At the PBEsol level, Au6Al [R-3] shows a reflectance at 589 nm of 73.70 %, an extinction coefficient at 589 nm of 3.407 and an extinction coefficient at 193 nm of 1.651. At the TASK level, Sr2NiTaO6 [Fm-3m] shows a reflectance at 589 nm of 6.484 %, a refractive index at 589 nm of 1.634, an extinction coefficient at 589 nm of 0.226, a refractive index at 193 nm of 2.206 and an extinction coefficient at 193 nm of 1.228. According to PBEsol, niobium trialuminide [Pmm2, No. 25] has a reflectance at 589 nm of 55.88 %, a refractive index at 589 nm of 4.673, an extinction coefficient at 589 nm of 3.192, a refractive index at 193 nm of 0.772 and an extinction coefficient at 193 nm of 2.788. At the PBEsol level, CsCl-type RuTi (-1.5% strain applied along the [111] axis) shows a reflectance at 589 nm of 61.20 %, an extinction coefficient at 589 nm of 3.738 and a refractive index at 193 nm of 0.859. At the HSE06+BSE level, aluminum tetraoxycarbide [Cmc2$_{1}$, No. 36] (under uniaxial strain of +1% in the [100] direction, other dimensions fixed) shows a reflectance at 589 nm of 9.961 % and a refractive index at 589 nm of 1.922. Experiment gives unstrained Al4CO4 (orthorhombic) a refractive index of 1.985 (at 589 nm, least principal value). According to r2SCAN, InAlPAs [I41md] has a reflectance at 589 nm of 43.40 %, a refractive index at 589 nm of 4.271, an extinction coefficient at 589 nm of 1.549, a refractive index at 193 nm of 1.362 and an extinction coefficient at 193 nm of 2.541. At the PBEsol level, Ru$_{2}$As$_{3}$Bi [Pm, No. 6] shows a reflectance at 589 nm of 50.17 %, a refractive index at 589 nm of 5.173, an extinction coefficient at 589 nm of 1.848, a refractive index at 193 nm of 1.160 and an extinction coefficient at 193 nm of 2.525. According to r2SCAN, PtAgKF$_{6}$ [P312, No. 149] (-2% (0001) biaxial strain) has a reflectance at 589 nm of 8.630 %, a refractive index at 589 nm of 1.832, an extinction coefficient at 589 nm of 0.017, a refractive index at 193 nm of 1.398 and an extinction coefficient at 193 nm of 0.878. At the SCAN level, GaFe$_{4}$Ti$_{3}$ [P4/mmm, No. 123] shows a reflectance at 589 nm of 55.22 %, a refractive index at 589 nm of 5.138, an extinction coefficient at 589 nm of 2.866, a refractive index at 193 nm of 1.097 and an extinction coefficient at 193 nm of 2.474. At the r2SCAN level, AlCu$_{6}$Ti [Pmm2, No. 25] shows a reflectance at 589 nm of 54.48 %, a refractive index at 589 nm of 3.380, an extinction coefficient at 589 nm of 3.243, a refractive index at 193 nm of 1.242 and an extinction coefficient at 193 nm of 2.099. According to v2-sregTM, β-IrTi [Pm-3m, No. 221] (at p = 8 GPa) has a reflectance at 589 nm of 43.75 %, a refractive index at 589 nm of 3.711, an extinction coefficient at 589 nm of 2.048, a refractive index at 193 nm of 1.132 and an extinction coefficient at 193 nm of 2.607. According to LDA, RhCoNb$_{6}$ [Pm-3, No. 200] has a reflectance at 589 nm of 69.51 %, a refractive index at 589 nm of 3.689, an extinction coefficient at 589 nm of 5.139, a refractive index at 193 nm of 1.189 and an extinction coefficient at 193 nm of 2.884.